Task: estimate the r2SCAN result for the substitutional Cl-P pair (both on Cu sites) in cubic copper in Fm3̄m (108-site supercell, 3.09 Å apart, on lattice sites 2.53 Å apart, sharing no host neighbours).
Answer: minimum P-Cu distance 2.34 Å and offset Δr(P) from the lattice site 0.22 Å

Q: What does r2SCAN give for P on the Al site at the (101)[010] symmetric tilt grain boundary of θ-CuAl₂ (number of solute atoms per unit GB area = 1.08 nm⁻²) (remark: a lower structure of the clean boundary exists)?
A: The shortest P–Cu interatomic distance is 2.34 Å, the shortest P–Al interatomic distance is 2.43 Å and the solute-induced expansion normal to the boundary (relative to the clean boundary) is 0.02 Å.